r2SCAN+rVV10 gives Zr2RuGa3 (space group P63/mmc) a net spin moment of 0.1 Bohr magnetons per atom.